Computed values

NaLiPb2S3 (Cm)
functional: PET-MAD-S 1.6 (machine-learned potential)
incompressibility: 24 GPa

BaAu₂InSn (P4/nmm)
functional: PET-MAD-S 1.6 (machine-learned potential)
formation energy: -0.65 eV per atom

Mg₄IrPtAl₂(112̄0) slab (P6̄m2), 4.3 Å film
functional: r²SCAN
vacuum work function: 3.73 eV

Ga₃Al₄BN₈ (Cm), neutral N vacancy defect (site 2 of 6), 48-atom cell
functional: DSH
calculated largest energy gap near the Fermi level: 2.479 eV
calculated occupied-unoccupied gap: 1.522 eV
total spin magnetic moment of the cell: 1 Bohr magnetons
largest single-site spin moment (m_max): 0.072 Bohr magnetons